Simulation summary

## gaseous HfF3(NH3)⁻, singlet, anion of: amminetrifluorohafnium
ωB97X-D3(BJ) results
largest angle subtended at Hf by F and N: 179 °